At the PBEsol+DMFT level, La2Ru3Co in R-3m shows a long-time d-shell moment in the paramagnet (maximum over sites) of 0.636 μB and a largest instantaneous d-shell magnetic moment of 1.575 μB.
At the PBEsol+DMFT level, tetragonal CrPd2Au in P4/mmm, No. 123 shows a long-time d-shell moment in the paramagnet (maximum over sites) of 4.304 μB and a largest instantaneous d-shell magnetic moment of 4.396 μB.
According to PBEsol+DMFT, the (001) surface of FeCo4Ni8 in C2/m (10.1 Å film) has a long-time d-shell moment in the paramagnet (maximum over sites) of 2.160 μB and a largest instantaneous d-shell magnetic moment of 2.541 μB.
At the PBEsol+DMFT level, trigonal TaCo2P2 in P-3m1, No. 164 shows a long-time d-shell moment in the paramagnet (maximum over sites) of 0.108 μB and a largest instantaneous d-shell magnetic moment of 1.356 μB.
At the PBEsol+DMFT level, rhombohedral Ti2ZrMoC4 in R3m, No. 160 shows a long-time d-shell moment in the paramagnet (maximum over sites) of 0.090 μB, a largest instantaneous d-shell magnetic moment of 1.730 μB and a quasiparticle mass enhancement 1/Z of 1.059.
According to PBEsol+DMFT, the (10-11) surface of BaFe2H6 in P6/mmm (6.2 Å film) has a long-time d-shell moment in the paramagnet (maximum over sites) of 2.591 μB and a largest instantaneous d-shell magnetic moment of 2.767 μB.
At the PBEsol+DMFT level, rhombohedral Hf2Ta3Nb2C7 in R-3m, No. 166 shows a long-time d-shell moment in the paramagnet (maximum over sites) of 0.068 μB and a largest instantaneous d-shell magnetic moment of 1.653 μB.
According to PBEsol+DMFT, Mn incorporated on the Cu sublattice (Mn_Cu) in 3R β-CuCNS in R3m, No. 160 (on 1 of 8 sublattice sites) has a long-time d-shell moment in the paramagnet (maximum over sites) of 3.748 μB and a largest instantaneous d-shell magnetic moment of 3.806 μB.
According to PBEsol+DMFT, the (1 1 0) face of tetragonal Fe4Pt5 in I4/mmm, No. 139 (11.4 Å thick film) has a long-time d-shell moment in the paramagnet (maximum over sites) of 2.963 μB and a largest instantaneous d-shell magnetic moment of 3.067 μB.
At the PBEsol+DMFT level, a neutral Al-on-B antisite (Al_B) (3-fold site) in orthorhombic Mn3AlB4 in Pmmm, No. 47 (32-atom simulation cell) shows a long-time d-shell moment in the paramagnet (maximum over sites) of 1.122 μB and a largest instantaneous d-shell magnetic moment of 2.117 μB.
At the PBEsol+DMFT level, orthorhombic La2CoO4 shows a long-time d-shell moment in the paramagnet (maximum over sites) of 2.795 μB and a largest instantaneous d-shell magnetic moment of 2.838 μB.
At the PBEsol+DMFT level, Co incorporated on the Si sublattice (Co_Si) in orthorhombic NiSi (nickel monosilicide) in Pmmn, No. 59 (12.5% Co doping) shows a long-time d-shell moment in the paramagnet (maximum over sites) of 0.615 μB and a largest instantaneous d-shell magnetic moment of 1.466 μB.
According to PBEsol+DMFT, the neutral H interstitial (H_i) in monoclinic HfTi3VN5 in Cm, No. 8 (30-atom simulation cell) has a long-time d-shell moment in the paramagnet (maximum over sites) of 0.932 μB and a largest instantaneous d-shell magnetic moment of 1.991 μB.
At the PBEsol+DMFT level, monoclinic Fe16IrAu in C2/m, No. 12 shows a long-time d-shell moment in the paramagnet (maximum over sites) of 1.926 μB and a largest instantaneous d-shell magnetic moment of 2.427 μB.
At the PBEsol+DMFT level, Fe incorporated on the Co sublattice (Fe_Co) in tetragonal Ir4CoAl5 in P4/mmm, No. 123 (on 1 of 4 sublattice sites) shows a long-time d-shell moment in the paramagnet (maximum over sites) of 0.295 μB and a largest instantaneous d-shell magnetic moment of 1.593 μB.
At the PBEsol+DMFT level, the (11-20) surface of Co2AgCu in R3m (3.9 Å film) shows a long-time d-shell moment in the paramagnet (maximum over sites) of 1.509 μB, a largest instantaneous d-shell magnetic moment of 1.837 μB and a quasiparticle mass enhancement 1/Z of 4.361.
According to PBEsol+DMFT, Cd substituting for Cr (8-fold site) in Cr4VTe8 in P-3m1 (1 in 8) has a long-time d-shell moment in the paramagnet (maximum over sites) of 3.194 μB and a largest instantaneous d-shell magnetic moment of 3.438 μB.
At the PBEsol+DMFT level, orthorhombic WMo2VTe8 in Pmm2, No. 25 shows a long-time d-shell moment in the paramagnet (maximum over sites) of 0.662 μB and a largest instantaneous d-shell magnetic moment of 1.994 μB.
According to PBEsol+DMFT, the (1 1 0) face of cubic CrMnIrSi in F-43m, No. 216 (6.2 Å thick film) has a long-time d-shell moment in the paramagnet (maximum over sites) of 3.585 μB and a largest instantaneous d-shell magnetic moment of 3.812 μB.
According to PBEsol+DMFT, a neutral missing Mg atom (v_Mg) in orthorhombic CaMg2MnSe4 in Fmmm, No. 69 (32-atom simulation cell) has a long-time d-shell moment in the paramagnet (maximum over sites) of 4.752 μB and a largest instantaneous d-shell magnetic moment of 4.778 μB.
At the PBEsol+DMFT level, a neutral Nb-on-Sn antisite (Nb_Sn) in orthorhombic Nb5SnGe2 in Fmmm, No. 69 (32-atom simulation cell) shows a long-time d-shell moment in the paramagnet (maximum over sites) of 0.129 μB and a largest instantaneous d-shell magnetic moment of 1.741 μB.
According to PBEsol+DMFT, tetragonal Y2RuF2 in I4/mmm, No. 139 has a long-time d-shell moment in the paramagnet (maximum over sites) of 0.044 μB, a largest instantaneous d-shell magnetic moment of 1.382 μB and a quasiparticle mass enhancement 1/Z of 1.027.
At the PBEsol+DMFT level, a neutral Sb-on-Pd antisite (Sb_Pd) (site 1 of 4) in tetragonal Cr2Pd9Sb in P4/mmm, No. 123 (24-atom simulation cell) shows a long-time d-shell moment in the paramagnet (maximum over sites) of 4.298 μB and a largest instantaneous d-shell magnetic moment of 4.392 μB.
At the PBEsol+DMFT level, the neutral N interstitial (N_i) in rhombohedral Rh3Cu5 in R-3m, No. 166 (32-atom simulation cell) shows a long-time d-shell moment in the paramagnet (maximum over sites) of 0.176 μB and a largest instantaneous d-shell magnetic moment of 1.234 μB.